Simulation summary

Crystal & System & Theory & Remark & Result \\
\hline
Ta at the (10$\bar{1}$1)[1$\bar{2}$10] symmetric tilt boundary in hexagonal close-packed Ru & occupying Ru lattice sites, 7.6 solutes per nm² & r²SCAN & - & shortest Ta-Ru distance 2.59 Å; shortest Ta-Ta distance 2.70 Å; Bader charge of the Ta solute 1.16 e; expansion normal to the boundary, relative to the clean one 0.18 Å \\
Ta/Ru interface with (110)_bcc ∥ (0001)_hcp & most stable of 3 small trial structures, stack order bottom-up, domain matching of 9:11 surface cells, strains within 0.1%, 5° in-plane rotation between close-packed directions, random site exchange of ~50% of atoms between the two interfacial planes & r²SCAN & the mixing is imposed, and needn't be stable & shortest Ta-Ru distance (between the lower Ta and the upper Ru) 2.50 Å \\
Ta substituting for Al at the Σ3 (112)[1-10] symmetric tilt grain boundary in CsCl-type RuAl & 4.59 solute atoms per nm² & r²SCAN & - & shortest Ta-Ru distance 2.58 Å; shortest Ta-Al distance 3.02 Å; Bader charge of the Ta solute 1.36 e; expansion normal to the boundary, relative to the clean one 0.14 Å \\